crystal	symmetry	system	theory	remark	result
CsAuSi$_{2}$Cl$_{6}$	Pa$\bar{3}$	window: 120 400	DFT-r2SCAN	-	position of the strongest Raman peak between 120 and 400 cm⁻¹ 287 cm^-1; differential Raman cross-section per unit volume of the most intense peak between 120 and 400 cm⁻¹ 238.4 10⁻⁹ per cm and steradian; Raman efficiency summed over all non-longitudinal modes between 120 and 400 cm⁻¹ 372.8 10⁻⁹ per cm and steradian; area of the dominant Raman band in the 120–400 cm⁻¹ window normalised to the whole-spectrum area 30 %; highest zone-centre vibrational wavenumber excluding the longitudinal-optical (LO) shift 532 cm^-1
LiAuGe$_{2}$Cl$_{6}$	Pa$\bar{3}$	window: 120 400	DFT-r2SCAN	with a line 98% as strong at 123 cm⁻¹	position of the strongest Raman peak between 120 and 400 cm⁻¹ 382 cm^-1
CaV$_{2}$O$_{6}$	P$\bar{3}$	window: 120 400	DFT-r2SCAN	with a line 98% as strong at 154 cm⁻¹	position of the strongest Raman peak between 120 and 400 cm⁻¹ 305 cm^-1
Na$_{2}$ZnI$_{4}$	Pnma	window: 120 400	r²SCAN+rVV10	-	position of the strongest Raman peak between 120 and 400 cm⁻¹ 123 cm^-1; differential Raman cross-section per unit volume of the most intense peak between 120 and 400 cm⁻¹ 191.8 10⁻⁹ per cm and steradian; Raman efficiency summed over all non-longitudinal modes between 120 and 400 cm⁻¹ 236.0 10⁻⁹ per cm and steradian; area of the dominant Raman band in the 120–400 cm⁻¹ window normalised to the whole-spectrum area 34 %; highest zone-centre vibrational wavenumber excluding the longitudinal-optical (LO) shift 194 cm^-1